Computed values

Calculations on a surface O atom (bonded to 3 Ru, and to Ta of the adsorbate; 0.1 Å above the adsorbate-free surface's top heavy atom) beside intact adsorbed TaF5 on Ru(0001)-p(2×2)-O (θ = 1/4, hcp sites) (surface coverage 0.99 nm⁻²) with r²SCAN on r²SCAN+rVV10 geometries yield a Q_Bader of O (ground state) of -1.09 e and a final-state Bader charge of O, including the core-hole charge of -0.75 e.

Calculations on an O atom (bonded to C, and to Si of the surface) of intact adsorbed acetic acid on uncovered (100) face of Si0.5Ge0.5, reconstructed into asymmetric dimers with primitive (2×2) periodicity (surface coverage 0.82 nm⁻²) with r²SCAN on r²SCAN+rVV10 geometries (remark: one random arrangement of the alloy) yield a Q_Bader of O (ground state) of -1.36 e.